[harmonic free energies on r2SCAN+rVV10//rev-vdW-DF2] an adlayer of PF3 on Al/Ru-terminated RuAl(110), 1.01 nm² cell (remark: not checked against measurements; rough, and ignores reactions): equilibrium coverage at 200 °C and 10 Pa PF3 = 4.9 per nm², equilibrium coverage at 300 °C and 10 Pa PF3 = 4.9 per nm², equilibrium coverage at 400 °C and 10 Pa PF3 = 3.9 per nm²
[harmonic free energies on RPBE//rev-vdW-DF2] NO overlayer on tetragonal MoSi2(110) (mixed Mo/Si termination), slab cell with a surface area of 1.25 nm² (remark: not checked against measurements; rough, and ignores reactions): equilibrium coverage at 200 °C and 10 Pa NO = 6.4 per nm², equilibrium coverage at 300 °C and 10 Pa NO = 6.4 per nm², equilibrium coverage at 400 °C and 10 Pa NO = 6.4 per nm²